[DFT-PBE] In2ScAl2N5 in R3m: conduction-band effective mass = 0.19 m₀
[PBE+D3] GaB5N5P in Amm2: conduction-band effective mass = 0.48 m₀
[DFT-PBE] Cd6SeSTe4 in P3, +2.4% uniaxial strain along [1-100], other dimensions held: conduction-band effective mass = 0.06 m₀
[GFN1-xTB (tight binding)] W3MoSe8 in Imm2, (001)-plane biaxial strain: +0.5% (remark: doubtful): conduction-band effective mass = 0.76 m₀
[DFT (LDA)] MoTe2, sheet, -0.8% uniaxial strain in its plane, at right angles to a shortest lattice vector: conduction-band effective mass = 0.57 m₀
[mBJ] Zn4GeSiO8 in I-4: conduction-band effective mass = 0.41 m₀
[DFT-PBE] CdZnSi2O6 in R3: conduction-band effective mass = 0.32 m₀
[DFT-PBE] Ba3Ti2O7 in Fmm2: conduction-band effective mass = 0.84 m₀
[DFT (r2SCAN)] Sc3GaAl2N6 in Amm2, +2.4% biaxial strain in the (100) plane: conduction-band effective mass = 0.34 m₀
[DFT-PBEsol] Li4NH in I4_1/a: conduction-band effective mass = 0.47 m₀
[DFT-PBE] CaPbTe2 in P4/mmm, +0.8% biaxial strain in the (001) plane: conduction-band effective mass = 0.14 m₀
[DFT-PBE] AsNbO4 in Cmmm, keeping the SbNbO4 lattice: conduction-band effective mass = 0.42 m₀
[WC] KBiZrTiO6 in Cm (remark: doubtful): conduction-band effective mass = 2.73 m₀
[optB88-vdW] YOI in P4/nmm, on the lattice of BiOI: conduction-band effective mass = 1.70 m₀
[PBE+D3] elpasolite K2NaAlF6, (111)-plane biaxial strain: +0.75%: conduction-band effective mass = 0.54 m₀
[DFT (LDA)] Sc2SeTe2 in R3m: conduction-band effective mass = 0.46 m₀